formula & case & method & remark & E$_{diss}$ at 0 K [eV] \\
\hline
gas-phase dissociation Mg(OH)(OEt)⁻ → Mg(OEt)⁻ + OH & - & ωB97M-V//ωB97X-D3(BJ) & not checked against measurements & 3.63 \\
the gas-phase dissociation Co(CO)(NO)(CNMe)⁺ → Co(CO)(CNMe) + NO⁺ & CNMe: methyl isocyanide & ωB97M-V//ωB97X-D3(BJ) & not checked against measurements; the double hybrid and the other functionals disagree; spin-contaminated & 4.50 \\
dissociation of gaseous GeH(NH$_2$)$_2$⁺ into Ge(NH$_2$)$_2$ and H⁺ & - & ωB97M-V//ωB97X-D3(BJ) & not checked against measurements & 8.32 \\
gas-phase dissociation NbCl4(NHMe)⁻ → NbCl3(NHMe) + Cl⁻ & - & ωB97M-V//ωB97X-D3(BJ) & not checked against measurements & 2.32 \\
gas-phase dissociation Co(O2CH)2⁻ (rearranged) → Co(O2CH)⁻ (rearranged) + O2CH & - & ωB97M-V//ωB97X-D3(BJ) & not checked against measurements & 5.07 \\
gas-phase dissociation IrCp(NH3)⁺ → IrCp + NH3⁺ & - & ωB97M-V//ωB97X-D3(BJ) & not checked against measurements & 6.07 \\
gas-phase reaction C$_2$H$_5$⁻ → CH$_3$CH⁻ + H & parent molecule: ethyl radical & ωB97M-V//ωB97X-D3(BJ) & not checked against measurements; more diffuse functions might bind the anion more; the ion is at best metastable & 3.98 \\
SiBrI$_2$ + H⁺ dissociation channel of the isolated, rearranged SiHBrI$_2$⁺ ion & - & ωB97M-V//ωB97X-D3(BJ) & not checked against measurements & 7.74 \\
gas-phase reaction HfCl$_3$(NH$_2$)⁻ → HfCl$_2$(NH$_2$)⁻ + Cl & - & ωB97M-V//ωB97X-D3(BJ) & not checked against measurements & 5.02 \\
the gas-phase dissociation Ni(MeCp)2⁺ → Ni(MeCp)⁺ + MeCp & - & ωB97M-V//ωB97X-D3(BJ) & not checked against measurements; a ground state's spin is unsure & 3.83 \\
gas-phase dissociation AlH2(OSiMe3)⁻ → AlH2⁻ + OSiMe3 & - & ωB97M-V//ωB97X-D3(BJ) & not checked against measurements & 4.83 \\
gas-phase dissociation IrCp(CO)(OH2)⁺ → IrCp(OH2) + CO⁺ & - & ωB97M-V//ωB97X-D3(BJ) & not checked against measurements; a ground state's spin is unsure & 10.74 \\
splitting of the free IrI⁺ molecular ion into a singly charged iridium cation and a neutral iodine atom & - & ωB97M-V//ωB97X-D3(BJ) & not checked against measurements; includes a large, rough spin-orbit shift; a ground state's spin is unsure; the ion may have a lower form & 2.79 \\
the gas-phase dissociation W(C6H6)(CO)3⁺ → W(C6H6)(CO)2⁺ + CO & - & ωB97M-V//ωB97X-D3(BJ) & not checked against measurements; far from the other functionals & 2.05 \\
splitting of the free TaBr⁺ molecular ion into a singly charged tantalum cation and a neutral bromine atom & - & ωB97M-V//ωB97X-D3(BJ) & not checked against measurements; includes a large, rough spin-orbit shift; an atom's spin-orbit lowering may be too small & 3.68 \\
the gas-phase dissociation InMe(SMe)⁺ → InMe⁺ + SMe & - & ωB97M-V//ωB97X-D3(BJ) & not checked against measurements & 2.64 \\
loss of Br⁻ from gaseous FeBr(CO)⁻ to give Fe(CO) & - & ωB97M-V//ωB97X-D3(BJ) & not checked against measurements; spin-contaminated; a ground state's spin is unsure & 2.57 \\
splitting of the free LiF⁺ molecular ion into a singly charged lithium cation and a neutral fluorine atom & - & ωB97M-V//ωB97X-D3(BJ) & not checked against measurements & 0.27 \\
gas-phase reaction Mo(PF$_3$)⁻ → Mo⁻ + PF$_3$ & - & ωB97M-V//ωB97X-D3(BJ) & not checked against measurements; a ground state's spin is unsure; spin-contaminated & 0.45 \\
the gas-phase dissociation VO(OiPr)⁻ → VO⁻ + OiPr & - & ωB97M-V//ωB97X-D3(BJ) & not checked against measurements & 4.21 \\
gas-phase dissociation RuMe⁻ → Ru⁻ + CH3 & - & ωB97M-V//ωB97X-D3(BJ) & not checked against measurements; spin-contaminated; an atom's spin-orbit lowering may be too small & 2.09 \\
gas-phase dissociation 2-C5F8⁻ → CF3CCCF2⁻ + CF3 & parent molecule: octafluoro-2-pentyne & ωB97M-V//ωB97X-D3(BJ) & not checked against measurements & 2.42 \\
the gas-phase dissociation MgF(NH2)⁻ → Mg(NH2)⁻ + F & - & ωB97M-V//ωB97X-D3(BJ) & not checked against measurements & 5.34 \\
gas-phase dissociation GeH3(OiPr)⁺ → GeH2(OiPr)⁺ + H & - & ωB97M-V//ωB97X-D3(BJ) & not checked against measurements & 1.32 \\